Simulation summary

crystal  symmetry  case  theory  remark  result
barium ruthenium thallium oxide Ba₂RuTlO₆  No. 225  -  DFT-PBEsol  not the ground state  min. optical phonon freq. at Γ (imag. as negative) -141.0 1/cm
rhombohedral ScCuO₂  -  +1.5% biaxial (112̄0) strain at constant perpendicular cell length  DFT-HSE06  -  min. optical phonon freq. at Γ (imag. as negative) 139.1 1/cm
Sc4AsSe3  Cmmm  +2% biaxial strain in the (001) plane  DFT-PBEsol  -  min. optical phonon freq. at Γ (imag. as negative) 80.48 1/cm
Cs₂SnCl₂I₂  No. 139  ε_biax = +0.8% in the (100) plane  PET-OMAD-S+D3(BJ) (machine-learned potential)  -  min. optical phonon freq. at Γ (imag. as negative) 25.28 1/cm
Y-Zn-Pd compound Y₂ZnPd₃  No. 166  -  PET-OMat-S (machine-learned potential)  -  min. optical phonon freq. at Γ (imag. as negative) 55.85 1/cm
Ge₂SiN₄  No. 160  -  DFT-PBEsol  -  min. optical phonon freq. at Γ (imag. as negative) 146.0 1/cm; average lattice thermal conductivity at 300 K 42.34 W m⁻¹ K⁻¹; basal-plane (⊥ c) lattice thermal conductivity at T = 300 K 42.26 W m⁻¹ K⁻¹; directionally averaged lattice thermal conductivity at 300 K without isotope scattering 44.56 W m⁻¹ K⁻¹
Ti-Mo compound TiMo₃  No. 71  -  HSE03  -  min. optical phonon freq. at Γ (imag. as negative) 186.1 1/cm
Au-Ag compound Au₅Ag  No. 65  uniaxially strained by -1% along [010]  DFT-PBEsol  -  min. optical phonon freq. at Γ (imag. as negative) 70.41 1/cm
Ta-Mn-Os compound TaMn₄Os  No. 216  -  PET-OMat-S (machine-learned potential)  -  min. optical phonon freq. at Γ (imag. as negative) 96.14 1/cm
CaCu₂GeS₄  No. 23  -  DFT-HSE06  -  min. optical phonon freq. at Γ (imag. as negative) 67.88 1/cm
stannite copper cadmium tin selenide  -  ε_biax = -3.6% in the (100) plane  DFT-r2SCAN  -  min. optical phonon freq. at Γ (imag. as negative) 38.45 1/cm
lanthanum tantalate  No. 36  ε_biax = +3% in the (100) plane  DFT-HSE06  -  min. optical phonon freq. at Γ (imag. as negative) 69.81 1/cm
magnesium cadmium telluride Mg₃CdTe₄  No. 215  -  optB88-vdW  -  min. optical phonon freq. at Γ (imag. as negative) 46.41 1/cm
barium gold boride BaAu₂B₂  No. 139  -  MACE-MPA-0 (machine-learned potential)  -  min. optical phonon freq. at Γ (imag. as negative) 10.56 1/cm
titanium niobium carbide Ti₄NbC₄  No. 87  -  GFN1-xTB (tight binding)  -  min. optical phonon freq. at Γ (imag. as negative) 142.7 1/cm
A15 V₃Al  -  uniaxially strained by +0.75% along [110]  MACE-MPA-0 (machine-learned potential)  -  min. optical phonon freq. at Γ (imag. as negative) 76.39 1/cm